First-principles data

[r2SCAN meta-GGA] tetragonal NdIr₄B₄ (space group P4₂/n): stiffness matrix element C16 = 27.9 GPa